| compound | space group | functional | remark | phonon-limited resistivity at 373 K (along a) [μΩ cm] | phonon-limited resistivity at 373 K (along c) [μΩ cm] | phonon-limited resistivity at 373 K (averaged over directions) [μΩ cm] |
|---|---|---|---|---|---|---|
| LuNi$_{2}$Ge$_{2}$ | I4/mmm | r2SCAN + Boltzmann transport | this method missed its lab check | 38.8 | 19.8 | 29.4 |
| Ta3B2 | P4/mbm | r2SCAN + spin-orbit coupling + Boltzmann transport | the same calculation in r2SCAN missed its lab check | 15.9 | 9.04 | 12.7 |
| LuPd2Si2 | I4/mmm | RPBE + Boltzmann transport | the same calculation in r2SCAN missed its lab check | 31.1 | 13.2 | 21.4 |
| YNi$_{2}$Si$_{2}$ | I4/mmm | PBEsol + Boltzmann transport | the same calculation in r2SCAN missed its lab check | 26.1 | 14.6 | 20.7 |